First-principles data

According to PBEsol+DMFT, the Va(O)^{0} defect in strontium copper oxide (Sr5Cu2O8) (I4/mmm, No. 139) (periodic cell with 45 atoms) has a largest lasting moment of a d shell in the paramagnet of 0.781 μB and a largest instantaneous moment of a d shell of 0.932 μB. According to PBEsol+DMFT, cobalt (P6/mmm, No. 191) has a largest lasting moment of a d shell in the paramagnet of 0.804 μB, a largest instantaneous moment of a d shell of 1.615 μB and a mass enhancement of the quasiparticles of 2.301. According to PBEsol+DMFT, the Sn(Mn) defect in B2 MnNi (Pm-3m, No. 221) (on 1 of 16 sublattice sites) has a largest lasting moment of a d shell in the paramagnet of 3.663 μB and a largest instantaneous moment of a d shell of 3.791 μB. At the PBEsol+DMFT level, the (0 0 1) facet of V-Sn compound VSn (I4/mmm, No. 139) (14.8 Å thin film) shows a largest lasting moment of a d shell in the paramagnet of 0.280 μB, a largest instantaneous moment of a d shell of 1.926 μB and a mass enhancement of the quasiparticles of 1.290. At the PBEsol+DMFT level, Pd3NiSe8 (C2/m) shows a largest lasting moment of a d shell in the paramagnet of 0.105 μB, a largest instantaneous moment of a d shell of 1.087 μB and a mass enhancement of the quasiparticles of 1.082. According to PBEsol+DMFT, IrRh2CoO8 (Cmmm) has a largest lasting moment of a d shell in the paramagnet of 0.195 μB and a largest instantaneous moment of a d shell of 1.256 μB. According to PBEsol+DMFT, W substituting for Ti in B11 TiAg (P4/nmm) (1 in 16) has a largest lasting moment of a d shell in the paramagnet of 0.191 μB and a largest instantaneous moment of a d shell of 1.677 μB. At the PBEsol+DMFT level, the (1 0 1) facet of Fe-Sn compound FeSn4 (P4/mcc, No. 124) (6.4 Å thin film) shows a largest lasting moment of a d shell in the paramagnet of 1.525 μB and a largest instantaneous moment of a d shell of 2.144 μB. At the PBEsol+DMFT level, the Y-Ru-In compound Y2RuIn3 (P63/mmc, No. 194) shows a largest lasting moment of a d shell in the paramagnet of 0.087 μB, a largest instantaneous moment of a d shell of 1.502 μB and a mass enhancement of the quasiparticles of 1.052. According to PBEsol+DMFT, dicobalt boride (I4/mcm, No. 140) has a largest lasting moment of a d shell in the paramagnet of 0.459 μB and a largest instantaneous moment of a d shell of 1.493 μB. At the PBEsol+DMFT level, the Ca-Co-Ga compound CaCo3Ga2 (P6/mmm, No. 191) shows a largest lasting moment of a d shell in the paramagnet of 0.558 μB and a largest instantaneous moment of a d shell of 1.463 μB. At the PBEsol+DMFT level, a neutral S vacancy in RbFeS2O8 (P-3) (36-atom cell) (remark: not the ground state) shows a largest lasting moment of a d shell in the paramagnet of 4.733 μB and a largest instantaneous moment of a d shell of 4.758 μB. At the PBEsol+DMFT level, the Ir-Ni compound IrNi7 (Fm-3m, No. 225) shows a largest lasting moment of a d shell in the paramagnet of 0.456 μB and a largest instantaneous moment of a d shell of 1.051 μB. At the PBEsol+DMFT level, the Ir-Co-Ag compound Ir2Co3Ag (Pmm2, No. 25) shows a largest lasting moment of a d shell in the paramagnet of 1.088 μB, a largest instantaneous moment of a d shell of 1.707 μB and a mass enhancement of the quasiparticles of 2.262. According to PBEsol+DMFT, the Nb(Bi) defect in bismuth oxyselenide (I4/mmm, No. 139) (on 1 of 10 sublattice sites) has a largest lasting moment of a d shell in the paramagnet of 1.653 μB and a largest instantaneous moment of a d shell of 2.027 μB. According to PBEsol+DMFT, a neutral C vacancy (site 1 of 2) in Zr4VC2N3 (Imm2) (30-atom cell) has a largest lasting moment of a d shell in the paramagnet of 0.397 μB and a largest instantaneous moment of a d shell of 1.817 μB. At the PBEsol+DMFT level, the Mn-Fe-Co compound MnFe3Co3 (Fmm2, No. 42) shows a largest lasting moment of a d shell in the paramagnet of 1.983 μB and a largest instantaneous moment of a d shell of 2.621 μB. At the PBEsol+DMFT level, rubidium magnesium iron hydride (Rb2MgFeH6) (P-3m1, No. 164) shows a largest lasting moment of a d shell in the paramagnet of 0.037 μB and a largest instantaneous moment of a d shell of 1.241 μB. At the PBEsol+DMFT level, hafnium titanium zirconium oxide (HfTi5Zr2O2) (I4/mmm, No. 139) shows a largest lasting moment of a d shell in the paramagnet of 0.170 μB, a largest instantaneous moment of a d shell of 1.623 μB and a mass enhancement of the quasiparticles of 1.172. According to PBEsol+DMFT, Bi substituting for Nb in Cr2Ti3NbN6 (P3m1) (1 in 4) has a largest lasting moment of a d shell in the paramagnet of 2.660 μB and a largest instantaneous moment of a d shell of 2.922 μB. According to PBEsol+DMFT, the (0 0 1) facet of Ni-Fe compound NiFe (I41/amd, No. 141) (12.4 Å thin film) has a largest lasting moment of a d shell in the paramagnet of 2.773 μB and a largest instantaneous moment of a d shell of 2.904 μB. At the PBEsol+DMFT level, a (010) surface slab of V-Fe-Pt compound V2FePt3 (~11 Å slab cut parallel to {110} of the tetragonal parent structure, with Ni occupying the outermost Pt sites) shows a largest lasting moment of a d shell in the paramagnet of 1.023 μB, a largest instantaneous moment of a d shell of 2.258 μB and a mass enhancement of the quasiparticles of 1.873. At the PBEsol+DMFT level, barium nickel oxide (Ba3NiO4) (R-3c, No. 167) shows a largest lasting moment of a d shell in the paramagnet of 1.883 μB and a largest instantaneous moment of a d shell of 1.926 μB. At the PBEsol+DMFT level, gadolinium cobalt silicide (GdCo9Si2) (I41/amd, No. 141) shows a largest lasting moment of a d shell in the paramagnet of 0.461 μB and a largest instantaneous moment of a d shell of 1.479 μB.